When Ca3ZnF8 (space group Pm-3m, #221) is calculated with LDA (remark: doubtful: it includes the strain energy of another functional's geometry), the energy of mixing from CaF2 and ZnF2 in the Fm-3m structure is 28.10 meV/atom.